Simulation summary

Ti2CuAl (space group P3m1), neutral Al vacancy (next to 6 Al, 3 Cu and 3 Ti), 32-atom cell; r2SCAN meta-GGA; mean outward displacement of first-shell atoms from the defect site 0.012 angstrom; largest displacement of a host atom 0.083 angstrom
Hf4Ti2CN5 (space group P3m1), neutral N-on-C antisite, 48-atom cell; r2SCAN meta-GGA; mean outward displacement of first-shell atoms from the defect site 0.009 angstrom; largest displacement of a host atom 0.026 angstrom